First-principles data

bare Si(100) slab with p(2×2) dimer buckling, surface Si atom (bonded to 3 Si, and to C of the adsorbate; 0.4 Å below the adsorbate-free surface's top heavy atom; one of 2 alike) beside intact adsorbed CH2, surface concentration Γ = 0.85 nm⁻²
functional: r2SCAN+rVV10
minimum bond distance r_min(Si–Si): 2.34 angstrom
longest Si–Si bond length: 2.36 angstrom
bond length between surface Si and adsorbate C: 1.91 angstrom

gas-phase ion-pair formation e⁻ + Ru(iPrCp) → Ru⁺ + iPrCp⁻ + e⁻
functional: r2SCAN-D4//ωB97X-D3(BJ)
remark: not checked against measurements; an atom's spin-orbit lowering may be too small
Eth (thermochemical, 0 K): 9.00 eV

bare Cu(111) versus amorphous SiO2 with 4.1 OH per nm², initial uptake of HfCl4 after the inhibitor butylphosphonic acid (100 Pa; a layer with a one-molecule gap in each cell wherever it stays), precursor at 10 Pa
functional: transition-state theory on rev-vdW-DF2//r2SCAN+rVV10 (no better than guessing on published processes)
remark: this method missed its lab check on sticking probabilities; first steps on ideal surfaces, not a film's selectivity; one patch of a glass that a learned potential made; the slab has a lower form; this approach missed its lab check on selectivity; uptake on Cu(111) is rough; uptake on SiO2 may be too high
log10 of the ratio of the uptake rate on Cu(111) to that on SiO2 at 150 °C: -13.9
log10 of the ratio of the uptake rate on Cu(111) to that on SiO2 at 250 °C: -12.1
log10 of the ratio of the uptake rate on Cu(111) to that on SiO2 at 350 °C: -10.9

InGaZnO4 in a low-density amorphous state at 4.75 g/cm³, Zn atom (bonded to 3 O; 3.64 Å from the defect) at an O vacancy (charge 0; the missing O was bonded to 1 In and 1 Ga; nearest metals In at 1.6 Å, Ga at 1.6 Å, In at 3.2 Å, Zn at 3.6 Å and Ga at 3.8 Å)
functional: HSE06 on r2SCAN geometries
remark: such values missed their lab check; a learned potential made the glass
C_Q(⁶⁷Zn): 52.1 MHz

amorphous Si3N4 with surface densities of 4.3 NH2 and 4.3 NH per nm², reaction N-[C4H8O]* + HfCp2Me2 → N-Hf(C5H5)2Me* + [C4H8O]Me* (HfCp2Me2 = bis(cyclopentadienyl)dimethylhafnium) at a full inhibitor layer of butanal (bound by butanal → C4H8O*; 0.9 per nm²), 1.16 nm² slab cell, gas phase at 10 Pa
functional: transition-state theory on ωB97M-V//r2SCAN+rVV10
remark: not checked against measurements; a structure isn't fully relaxed; from a constrained structure, not a true saddle; its edge-sharing tetrahedra may be unusually reactive; one patch of a glass that a learned potential made; the slab has a lower form; with estimated vibrations
lg(k/s⁻¹) for the reaction starting from the adsorbed state, 250 °C: -35.1

4H-SiC(000-1), otherwise H-terminated, reaction CH3* → CH2* + H* (decomposition of an adsorbed fragment; the group's H moves to a surface C atom that is two bonds from its site) at two neighbouring top atoms (C-CH3 and bare C), 0.98 nm² surface cell
functional: transition-state theory on r2SCAN+rVV10
remark: this method missed its lab check on barriers
log k (base 10, s⁻¹), 1100 °C: 8.5
log k (base 10, s⁻¹), 1350 °C: 9.3
log k (base 10, s⁻¹), 1600 °C: 9.8

gaseous Sn(SiH3)3, name: tris(silyl)tin
functional: ωB97M-V//ωB97X-D3(BJ)
ΔE_relax (cation, neutral geometry → cation geometry): -0.65 eV
E(anion//anion) − E(anion//neutral): -0.79 eV

the reaction Al(hfac)(CH3)2* → Al(hfac)(CH3)* + CH3* on Ru(0001), hfac: hexafluoroacetylacetonate
functional: harmonic transition-state theory on r2SCAN+rVV10//rev-vdW-DF2
remark: the same calculation in rev-vdW-DF2 missed its lab check on barriers
log10 of the forward rate coefficient in s⁻¹ at 200 °C: 11.7
log10 of the forward rate coefficient in s⁻¹ at 300 °C: 11.9
log10 of the forward rate coefficient in s⁻¹ at 400 °C: 12.1
log10(k_rev/s⁻¹) at 300 °C, per site at unit coverages: 3.7
log10 of the reactive sticking coefficient at 300 °C: 0.0